* ordered Ba0.5Ca0.5F (R-3m): HSE06 (remark: doubtful: it includes the strain energy of another functional's geometry) E_f -3.0 eV per atom
* LiRaAgAs2 (I-4m2): PBEsol E_f -0.7 eV per atom
* PtSnSe (Pca21): HSE06 (remark: doubtful: it includes the strain energy of another functional's geometry) E_f -0.7 eV per atom
* ordered SnS0.5Se1.5 (P2/m): r²SCAN+D3(BJ) E_f -0.5 eV per atom